{"formula": "Sb4Sc5Se", "sg": "#166", "xc": "r2SCAN+rVV10", "electric field gradient V_zz at the Sb site [10²¹ V/m²]": -0.70, "asymmetry parameter of the electric field gradient at the antimony site": 0.00, "highest nuclear quadrupole resonance frequency of ¹²¹Sb [MHz]": 2.80}